| compound | case | method | remark | ¹⁷O quadrupolar coupling constant C_Q [MHz] |
|---|---|---|---|---|
| a-In–Ga–Zn–O with cation ratio In:Ga:Zn = 1:4:1 | O atom (bonded to 1 In and 2 Ga at 1.83 to 2.14 Å) (the 3rd highest in coupling of 3 such), defect-free, quenched sample 2 | r²SCAN with semicore states | such values missed their lab check; a learned potential made the glass | 5.06 |